DFT results

| Crystal | System | Functional | Remark | Result |
|---|---|---|---|---|
| a-InGaZnO4 at a low density of 5.24 g/cm³ | Ga atom (bonded to 4 O; 3.22 Å from the defect) at interstitial H (charge +1; as a hydroxyl; nearest metals Zn at 2.6 Å, Zn at 2.6 Å, In at 2.8 Å, In at 2.9 Å and Ga at 3.2 Å) | LAK on r2SCAN geometries | such values missed their lab check; a learned potential made the glass | ⁷¹Ga C_Q 20.8 MHz |
| amorphous InGaZnO_x (In/Ga/Zn molar ratio 1/3/2) | Ga atom (bonded to 4 O; 3.71 Å from the defect) at interstitial H (charge +1; as a hydroxyl; nearest metals Ga at 2.4 Å, Zn at 2.5 Å, Zn at 2.8 Å, Zn at 2.9 Å and Zn at 2.9 Å) | LAK on r2SCAN geometries | such values missed their lab check; a learned potential made the glass | ⁷¹Ga C_Q -11.2 MHz |
| amorphous-phase Ga2O3 | Ga atom (with a share of the trapped electrons; neighbours O at 1.89, 1.89 and 1.92 Å; nearest metal Ga at 2.44 Å; 2.37 Å from the defect) at interstitial H (charge -1; as a hydroxyl; nearest metals Ga at 2.4 Å, Ga at 2.5 Å, Ga at 2.5 Å, Ga at 2.6 Å and Ga at 2.7 Å) | LAK on r2SCAN geometries | such values missed their lab check; a learned potential made the glass; metals trap two of the electrons, and in HSE06 such forms are almost never as stable as charge +1; includes a lasting rearrangement of the glass | ⁷¹Ga C_Q -33.3 MHz; EFG asymmetry parameter η 0.30 |
| amorphous gallium-zinc oxide (1:2 Ga:Zn) | Ga atom (bonded to 4 O; 2.36 Å from the defect) at interstitial H (charge +1; as a hydroxyl; nearest metals Ga at 2.4 Å, Zn at 2.4 Å, Zn at 2.4 Å, Zn at 2.7 Å and Zn at 2.9 Å) | LAK on r2SCAN geometries | such values missed their lab check; a learned potential made the glass; includes a lasting rearrangement of the glass | ⁷¹Ga C_Q 12.7 MHz |
| amorphous InGaZnO_x (In/Ga/Zn molar ratio 3/1/2) | Ga atom (bonded to 4 O; 2.90 Å from the defect) at an O vacancy holding one H (charge +1; as H on metal; the missing O was bonded to 1 In, 1 Ga and 2 Zn; nearest metals Zn at 2.0 Å, Zn at 2.0 Å, In at 2.5 Å, Ga at 2.9 Å and Ga at 3.2 Å) | r2SCAN | such values missed their lab check; a learned potential made the glass | ⁷¹Ga C_Q 20.0 MHz; EFG asymmetry parameter η 0.28 |